Computed values

SrZr(BO3)2 (R-3)
functional: r2SCAN
shear modulus: 48 GPa
Young's modulus: 127 GPa